* Pca2₁ HfO2 with 6.25% Tm on cation sites, compensated by vacancies on 1.56% of O sites, fully relaxed, single Hf30Tm2O63 SQS: DFT-HSE06 (remark: not checked against measurements) mean optical dielectric constant 4.36
* hydrolytic cleavage of the Si-C linkage of SiF3-C6H5 by H3O⁺(aq) (cluster model, low-k film as deposited or plasma-treated), microsolvated by 3 extra waters, 1 mol/L etchant, associative route: PBE0-D3(BJ)/SMD//B3LYP-D4 (remark: this method missed its lab check; probably too high, as the hydronium must stay beside the bond) Gibbs free energy of association of the separated reactants into the reactant complex at 25 °C 33.3 kJ mol⁻¹, relative Gibbs energy of TS1 (Si-O formation, 25 °C, separated reactants taken as zero) 61.9 kJ mol⁻¹, ΔG of the adduct intermediate with respect to the separate reactants at 25 °C 57.2 kJ mol⁻¹, Gibbs free energy change from the separate reactants to transition state 2 (Si–C bond rupture with 2 H transfers) at 25 °C 141.1 kJ mol⁻¹, Gibbs free energy of the product complex relative to the separated reactants at 25 °C -41.6 kJ mol⁻¹
* O-covered Ru(10-10) (9.8 O atoms per nm² on the terrace), etch step *RuO + *O → RuO2(g) (the Ru is an adatom, and takes O from the terrace), 0.92 nm² supercell: r2SCAN+rVV10 (remark: another form of the site takes a further ligand with no barrier; r2SCAN+rVV10's magnetism here may be an artefact) ZPE correction to the activation energy -0.03 eV
* amorphous InGaZnO4 with a surface OH density of 6.9 nm⁻², band of the Ga-O stretch of OH bonded to Ga (one mode per cell) at the reacting site after the step O-MoO2Cl* + H2O → O-MoO2(OH)* + HCl (earlier: MoO2Cl2 binds at O-H and loses Cl as HCl), 1.2 nm² surface cell: DFT-PBEsol (remark: one small patch, and a learned potential made the glass; the product may have lower forms) mean length of the bonds involved in the stretch 1.889 Å
* amorphous indium gallium oxide with an atomic In:Ga ratio of 3:1, In atom (bonded to 6 O; 3.48 Å from the defect) at an O vacancy holding one H (charge +1; as H on metal; the missing O was bonded to 3 In and 1 Ga; nearest metals In at 2.0 Å, In at 2.1 Å, Ga at 2.1 Å, In at 2.7 Å and Ga at 3.7 Å): LAK on r2SCAN geometries (remark: such values missed their lab check, which had only other elements; a learned potential made the glass) indium-115 quadrupolar coupling C_Q -149 MHz
* 5-coordinate surface site on α-AlF3(01-12), ligand transfer F* + SiCl4 → Cl* + SiFCl3, which hands Cl to a top Al atom (originally bonded to 5 F), 1.92 nm² supercell: r2SCAN+rVV10 (remark: not checked against measurements) relative energy of the most stable bound configuration found, referenced to the separated reactants -1.37 eV
* amorphous In-Zn oxide (In:Zn = 2:1), O atom (neighbours Zn at 1.93 Å (which has 4 O), Zn at 1.96 Å (5 O), In at 2.01 Å (5 O), Zn at 2.07 Å (5 O)), defect-free, quenched sample 2, 1 eV broadening, energy scale calibrated to ZnO's measured peak: r2SCAN with a full core hole (remark: not checked against measurements; a learned potential made the glass) oxygen K-edge photoabsorption cross section at peak 1 of 3 1.00 Mb, O K-edge absorption cross section at the 2nd of 3 peaks 0.83 Mb, O K-edge XANES intensity at the top of peak 3 of 3 (as a cross section) 0.42 Mb
* thermal ALD of HfN on Hf/N-terminated HfN(100) using HfBr4 and then N2H4, doses: 10 Pa for 2 s then 100 Pa for 10 s, with 5 s purges: a mean-field microkinetic model on optB88-vdW//rev-vdW-DF2 (worse than guessing on published processes) (remark: this model missed its lab check; the model lacks some of a nitride's states, so a lack of growth may be false; saturation is unsure, as dense layers rebuild the surface; no growth of HfN; that may be false, as this functional puts deposition too far uphill) net GPC (Hf, 100 °C) 0.00 atoms/nm², net GPC (N, 100 °C) 0.00 atoms/nm², net GPC (Hf, 200 °C) 0.00 atoms/nm², net GPC (N, 200 °C) 0.00 atoms/nm², net GPC (Hf, 300 °C) 0.00 atoms/nm², net GPC (N, 300 °C) 0.00 atoms/nm²
* baddeleyite-type HfO2, Nb_Hf–O_i complex, charge -2, spin 1/2, about C1 symmetry, nucleus: Nb with 8 O at 2.03 to 2.37 Å, part of the defect and with the most spin: r2SCAN on HSE06 geometries (remark: transition-metal guests' couplings missed their lab check; much of the isotropic part may be the PAW potential's error; the PAW potential put a test molecule's isotropic part far off; the orbital term is left out, and may be large; in a test radical the isotropic part was over 25% off the all-electron value) ⁹³Nb isotropic hyperfine coupling constant -258 MHz
* gas-phase reaction Ta(CH3)2Cl2F + HF → Ta(CH3)Cl2F2 + CH4: ωB97X-D3(BJ) Ta–F internuclear separation for the new bond in the first-listed product 1.88 Å, BO_Mayer(Ta–F) of the new bond in product 1 1.04, Hirshfeld stockholder charge on the first product's tantalum atom 0.75 e, interatomic distance R(H-C) of the newly created bond in the second product 1.10 Å, H-C Mayer BO (bond formed, product 2) 1.00
* amorphous multicomponent oxide with In, Ga and Zn cations in a mole ratio of 1:1:4, O atom (bonded to 1 In, 1 Ga and 2 Zn at 1.89 to 2.14 Å), pristine structure from quench run 5: r2SCAN with semicore states (remark: such values missed their lab check; a learned potential made the glass) ¹⁷O quadrupolar coupling constant C_Q 3.77 MHz
* α-cristobalite SiO2(101) surface with 4.9 single silanol groups per nm², those unreacted O-H bonds that were held in place (6 per cell) around the step O-MoCl4* + H2S → O-MoCl3(SH)* + HCl (earlier: MoCl5 binds at O-H and loses Cl as HCl), 1.6 nm² surface cell: finite-field PBEsol (remark: not checked against measurements; each bond is taken as a local mode) total infrared stretching intensity before the reaction step, polarised perpendicular to the surface 304 km/mol
* cathodic half-reaction [VO2F(OH)]⁻ + H2O + H⁺ + e⁻ → [VOF(OH)2(H2O)]⁻ in aqueous medium: PBE0-D3(BJ)/SMD//B3LYP-D4 with no outer waters (remark: the same calculation in ωB97M-V/SMD missed its lab check; the method's mean absolute error on like measurements is 0.38 V) standard reduction potential vs. SHE 0.24 V
* gaseous SnMe3(CH2SiMe3), name: trimethyl(trimethylsilylmethyl)tin: binary-encounter-Bethe (BEB) theory on G0W0 levels//ωB97X-D3(BJ) (remark: not checked against measurements) electron-impact total ionization cross section (TICS) at 10 eV 0.0978 Å², electron-impact total ionization cross section (TICS) at 12 eV 1.40 Å², electron-impact total ionization cross section (TICS) at 15 eV 4.68 Å², electron-impact total ionization cross section (TICS) at 20 eV 12.3 Å², electron-impact total ionization cross section (TICS) at 30 eV 22.4 Å², electron-impact total ionization cross section (TICS) at 50 eV 29.7 Å²
* corundum (Al2O3), Si_i, defect charge of +4: HSE06 (partly with r2SCAN force constants) + T-matrix (remark: not checked against measurements; the defect's scattering is probably a little low; a charged defect's resonance can depend on the cell's size) first (lowest) phonon-scattering resonance frequency, from phase shifts, whether sharp or broad 6.1 THz
* pristine (100) face of TiN, ordered monolayer of the carboxylic acid C12H24O3 (R-COOH → RCOO* + ½ H2, R = 11-hydroxyundecyl): rev-vdW-DF2 (remark: not checked against measurements; a small difference, which magnifies errors) reaction energy per additional molecule as coverage goes from 3.20 to 3.74 nm⁻² (negative if favourable) -3.4 eV, reaction energy per additional molecule as coverage goes from 3.74 to 4.48 nm⁻² (negative if favourable) -3.4 eV
* MFM capacitor of tetragonal (P4mm) PbZr0.5Ti0.5O3 (001) with its TiC(001) top and bottom electrodes shorted, 17 cation planes thick, ending in (Zr,Ti)O2, ordered alloy, rock-salt TiC strained to fit the film, abrupt single-domain model, planes counted from the interface that the polarization points away from: r2SCAN+rVV10 (remark: not checked against measurements; the electrode is strained by up to 7.7%) PDOS of cation plane 13 at the Fermi level 0.0028 per eV per cation, PDOS of cation plane 14 at the Fermi level 0.0038 per eV per cation, PDOS of cation plane 15 at the Fermi level 0.11 per eV per cation, PDOS of cation plane 16 at the Fermi level 0.0091 per eV per cation, PDOS of cation plane 17 at the Fermi level 0.21 per eV per cation
* uncovered (110) face of molybdenum, C atom (in C2H6N; bonded to 3 H and N; one of 4 alike) of the adsorbed product of the step Ti(NMe2)3* → Ti(NMe2)2* + NMe2* (earlier: Ti(NMe2)4 dissociates at its bond to NMe2), areal coverage of 0.89 per square nanometer: r2SCAN ΔSCF on r2SCAN+rVV10 geometries (remark: not checked against measurements; the product may have lower forms) core-level C 1s binding-energy shift (relative to C bonded to 3 H and N in gaseous Ti(NMe2)4, a mean over 8 such atoms, after adding the adsorbate-free surface's work function) -0.69 eV, initial-state part of the C 1s shift (relative to C bonded to 3 H and N in gaseous Ti(NMe2)4, a mean over 8 such atoms, after adding the adsorbate-free surface's work function) 1.55 eV, final-state (screening) part of the C 1s shift (relative to C bonded to 3 H and N in gaseous Ti(NMe2)4, a mean over 8 such atoms, after adding the adsorbate-free surface's work function) -2.24 eV
* adsorbate-free hexagonal La2O3(0001), band of the antisymmetric La-O stretch of O bonded to three La and Mo (mixed with the La-O stretch of O bonded to La and Mo; 2 modes per cell) at the reacting site after the step MoO2Cl2 → MoO2Cl* + Cl*, 1.2 nm² surface cell: r2SCAN+rVV10 (remark: the product may have lower forms; less sure, as it couples to atoms that were held) band composition (share of the assigned motion) 73 %
* the aqueous cleavage of the Si-C bond of SiF3-C2H5 (a cluster model of a low-k film, as made or after a plasma) by acid hydrolysis with H3O⁺, 3 further explicit waters, etchant at 1 mol/L, associative path: DLPNO-CCSD(T)/CBS//B3LYP-D4 plus ωB97M-V/SMD solvation (remark: this method missed its lab check; in ωB97M-V/SMD it lies below a neighboring minimum, so is no barrier from that side; probably too high, as the hydronium must stay beside the bond) relative Gibbs energy of TS1 (Si-O formation, 25 °C, separated reactants taken as zero) 74.0 kJ mol⁻¹
* a-Ta2O5 (4.7 OH/nm²), C atom (bonded to H, N and C; one of 2 alike) of intact adsorbed pyridine, areal coverage of 0.79 per square nanometer: r2SCAN ΔSCF on r2SCAN+rVV10 geometries (remark: its lab check passed, but had no case like this; one small patch, and a learned potential made the glass; the surface is metastable, as it has a lower form) binding energy Eb of the carbon 1s level with respect to the vacuum level of the surface without adsorbates (calibrated to one measured line) 290.43 eV
* a 2-atom Mn cluster on monolayer MoTe2, unreacted with the surface: r2SCAN+rVV10 (remark: this method missed its lab check; an atom lies within the surface; rests on an intact structure that is metastable against reacting with the surface; its magnetic state differs between methods; the flat form isn't level) relative energy of the upright or heaped isomer with respect to the flat-lying isomer 1.01 eV
* amorphous indium gallium oxide with an atomic In:Ga ratio of 2:1, O atom (bonded to 3 In and 1 Ga; 3.31 Å from the defect) at an O vacancy (charge +2; the missing O was bonded to 4 In; nearest metals In at 2.2 Å, In at 2.3 Å, In at 2.3 Å, In at 2.5 Å and In at 3.6 Å): DFT-r2SCAN (remark: not checked against measurements; a learned potential made the glass; without the cell's charged background, about 0.2 eV higher per unit of positive charge; with the core hole its sign may differ) initial-state oxygen 1s core-electron binding energy minus its mean value in the film without defects 0.75 eV, defect-induced initial-state shift in the O 1s binding energy of the same atom 0.22 eV
* diamond cubic Si, Si_i, total magnetization (μB): 1 for q = +1, 0 for q = 0, metastable minimum for q = +1: DD-r2SCAN (remark: one charge is never the lowest (negative U); one vibration describes it poorly; such values missed their lab check) dimensionless Huang–Rhys coupling constant S for the defect relaxing in charge state +1 from its charge 0 geometry 28, ħΩ (charge +1, +1/0 configuration coordinate) 13 meV, dimensionless Huang–Rhys coupling constant S for the defect relaxing in charge state 0 from its charge +1 geometry 28, ħΩ (charge 0, +1/0 configuration coordinate) 16 meV, emission bandwidth at 0 K for electron capture by a center of charge +1 0.13 eV